compound, symmetry, case, functional, remark, result
V3Sb2Se3, P-62m, +1.2% uniaxial strain parallel to [0001], PET-OMat-S (machine-learned potential), -, E_strain 0.582 meV/atom; σ_uniaxial (tensile > 0) 0.896 GPa
Mg2ZnO3, P-3m1, "biaxial ε_∥ = +2%, (0001) plane", LDA, -, E_strain 8.382 meV/atom; average in-plane stress (tensile positive) 7.414 GPa
trigonal Li2ZrF6, -, "biaxial ε_∥ = -0.5%, (0001) plane", SCAN, -, E_strain 0.442 meV/atom; average in-plane stress (tensile positive) -0.519 GPa
HfZrO4, P-4m2, +2% uniaxial strain along [110], PBE, -, E_strain 5.460 meV/atom; σ_uniaxial (tensile > 0) 7.971 GPa
tetragonal perovskite BaTiO3, -, +0.5% uniaxial strain parallel to [001], PET-OMAD-S (machine-learned potential), -, E_strain 0.092 meV/atom; σ_uniaxial (tensile > 0) 0.437 GPa
chalcopyrite CuBS2, -, "biaxial ε_∥ = -2.4%, (001) plane", PET-OMAD-S (machine-learned potential), -, E_strain 10.03 meV/atom; average in-plane stress (tensile positive) -5.083 GPa
HfGeSi4N8, Pm, "+2.25% strain along [010], no Poisson relaxation", GFN1-xTB (tight binding), -, E_strain 5.925 meV/atom; σ_uniaxial (tensile > 0) 6.770 GPa
LaY3Pt4Bi4, Cm, "biaxial ε_∥ = +2.4%, (001) plane", PET-OMAD-S (machine-learned potential), -, E_strain 13.35 meV/atom; average in-plane stress (tensile positive) 3.377 GPa
ordered W0.5Mo0.5N, P3m1, "(0001) plane strained biaxially by +1.5%, remaining dimensions unchanged", PET-MAD-S 1.6 (machine-learned potential), -, E_strain 9.344 meV/atom; average in-plane stress (tensile positive) 9.616 GPa
In3NPAs, Cm, "+1.6% uniaxial strain along [001], other dimensions held", PET-OMAD-S (machine-learned potential), -, E_strain 1.727 meV/atom; σ_uniaxial (tensile > 0) 1.532 GPa
MnFePtNi9, Amm2, +4.5% uniaxial strain parallel to [100], PET-OMat-S (machine-learned potential), -, E_strain 10.27 meV/atom; σ_uniaxial (tensile > 0) 6.699 GPa
ZrS3, P21/m, "biaxial ε_∥ = -2%, (001) plane", rVV10, -, E_strain 7.706 meV/atom; average in-plane stress (tensile positive) -2.980 GPa
PbGe5, P21, "+2% biaxial strain in the (001) plane, other dimensions held", PBEsol, doubtful, E_strain 7.026 meV/atom
wurtzite AlN, -, "biaxial ε_∥ = +1.5%, (0001) plane", PET-MAD-S 1.6 (machine-learned potential), -, E_strain 6.419 meV/atom; average in-plane stress (tensile positive) 6.321 GPa
Ni3Si, Pm-3m, +1.2% biaxial strain in the (111) plane, GFN1-xTB (tight binding), -, E_strain 1.370 meV/atom; average in-plane stress (tensile positive) 0.813 GPa
Ge9Si, I-4m2, +2.4% biaxial strain in the (001) plane, PBEsol, -, E_strain 9.336 meV/atom; average in-plane stress (tensile positive) 2.787 GPa